1. Pt(111)/w-AlN(0001)/Pt(111) capacitor in short circuit, 8 cation planes thick, fcc Pt strained to fit the film, abrupt single-domain model, with 2/3 N added for each outermost cation at its top interface, polarized toward the top interface: LDA on r2SCAN+rVV10 geometries (remark: the same calculation in HSE06 missed its lab check; an electrode reconstructed) electron barrier height for polarization directed away from the interface 3.11 eV, electron barrier Φ$_{e}$ at the interface with positive bound polarization charge 2.89 eV, p-type SBH (polarization away from the interface) 1.20 eV, Φ$_{p}$ (P pointing toward the interface) 1.42 eV